Computed values

compound	case	theory	remark	result
layered hexagonal (held flat) ZnO with Se on 4.17% of the anion sites	stress-free, Zn48O46Se2 cell	HSE06 on r2SCAN+rVV10 geometries	this method missed its lab check	computed band gap (counting any defect levels) 2.17 eV
wurtzite Al0.75Sc0.25N with Mg on 2.08% of the cation sites and Zr on 2.08% of the cation sites	stress-free, one quasi-random Al34Sc12ZrMgN48 cell, uniform polarization reversal through the layered hexagonal structure	HSE06 on r2SCAN+rVV10 geometries	-	computed band gap (at the transition state) 3.13 eV
wurtzite AlN with Be on 8.33% of the cation sites and Zr on 8.33% of the cation sites	stress-free, one quasi-random Al40Be4Zr4N48 cell	HSE06 on r2SCAN+rVV10 geometries	this method missed its lab check	computed band gap (counting any defect levels) 3.83 eV
scandium-doped wurtzite ZnO (12.5% of the cation sites) with 6.25% compensating cation vacancies	unstressed, one Zn$_{39}$Sc$_{6}$O$_{48}$ SQS, uniform polarity inversion across the flat-layer hexagonal state	HSE06 on r2SCAN+rVV10 geometries	-	computed band gap (at the transition state) 3.09 eV
tetragonal polymorph of ZrO$_{2}$ (P42/nmc) with tin replacing 6.25% of the host cations	lattice-matched to the polar phase's (111) plane under -2% biaxial strain, own minimum-energy orientation, cation disorder from a single Zr$_{30}$Sn$_{2}$O$_{64}$ SQS	r2SCAN+rVV10	not checked against measurements	computed band gap (counting any defect levels) 4.61 eV
HfSSe (Se-Hf-S from the bottom) on HfSe$_{2}$ bilayer in AbC BcA stacking	stacking notation starts at the bottom, capitals mark anions, common in-plane lattice imposed on the layers	rev-vdW-DF2	not checked against measurements	computed band gap 0.31 eV
monolayer GaSe-type AlSe on a polar monolayer of CuInP2Se6	√3×√3 on 1×1 cells, rotated by 30°, the polar layer strained to fit, the polar layer's dipole towards GaSe-type AlSe, which lies on its side with the Cu	HSE06 on r2SCAN+rVV10 geometries	not checked against measurements	computed band gap 2.02 eV
layered hexagonal (held flat) GaN with Ca on 16.7% of the cation sites and Zr on 16.7% of the cation sites	clamped to the wurtzite phase's (0001) plane at -2% biaxial strain, one quasi-random Ga32Ca8Zr8N48 cell	HSE06 on r2SCAN+rVV10 geometries	this method missed its lab check	computed band gap (counting any defect levels) 2.65 eV
polar orthorhombic (Pca21) HfO$_{2}$ with Y on 9.38% of the cation sites and V on 9.38% of the cation sites	zero external stress, random alloy modelled by one Hf$_{26}$Y$_{3}$V$_{3}$O$_{64}$ SQS	HSE06 on r2SCAN+rVV10 geometries	not checked against measurements	computed band gap (counting any defect levels) 3.38 eV
perovskite (SrHfO$_{3}$)_8 cell with Zn occupying 1 and Ta occupying 2 of the Hf positions	minimum-energy configuration among those examined, no residual stress, sp. gr. P$\bar{1}$	LDA	not checked against measurements	computed band gap 2.61 eV
indium-doped wurtzite Zn$_{0.67}$Mg$_{0.33}$O (8.33% of the cation sites) with 4.17% compensating cation vacancies	zero external stress, single Zn$_{26}$Mg$_{16}$In$_{4}$O$_{48}$ SQS cell, lowest-lying free (unconstrained) switching path found, 48-f.u. cell	HSE06 on r2SCAN+rVV10 geometries	the saddle is unconfirmed	computed band gap (at the transition state) 3.03 eV
polar orthorhombic ZrO$_{2}$ (space group Pca2_1) with 6.25% of the cations replaced by Sc and 3.12% of the anions replaced by H	zero external stress, random alloy modelled by one Zr$_{30}$Sc$_{2}$O$_{62}$H$_{2}$ SQS	LDA	not checked against measurements	computed band gap (counting any defect levels) 3.80 eV
zinc blende GaN co-doped with 8.33% Li and 16.7% Ti on the cation sites	zero external stress, random alloy modelled by one Ga$_{36}$Ti$_{8}$Li$_{4}$N$_{48}$ SQS	r²SCAN	the same calculation in HSE06 missed its lab check	computed band gap (counting any defect levels) 0.75 eV
(Gd + F)-doped rutile TiO$_{2}$ (16-f.u. cell, 1 Ti replaced with Gd, 1 O replaced with F)	lowest-energy configuration in the search, zero-stress geometry, symmetry Cm	DD-PBE0 on r2SCAN+rVV10 geometries	not checked against measurements; the rutile cell can't hold a distortion that may lower it; 4f levels left out	computed band gap 3.22 eV
P42/nmc tetragonal ZrO$_{2}$:(Y,Cl), Y on 6.25% of cation sites, Cl on 3.12% of anion sites	zero external stress, random alloy modelled by one Zr$_{30}$Y$_{2}$O$_{62}$Cl$_{2}$ SQS	HSE06 on r2SCAN+rVV10 geometries	not checked against measurements	computed band gap (counting any defect levels) 5.16 eV
Y,Cl-codoped monoclinic ZrO$_{2}$ (P21/c) with Y on 3.12% of cation sites and Cl on 1.56% of anion sites	zero external stress, random alloy modelled by one Zr$_{31}$YO$_{63}$Cl SQS	r2SCAN+rVV10	not checked against measurements	computed band gap (counting any defect levels) 4.19 eV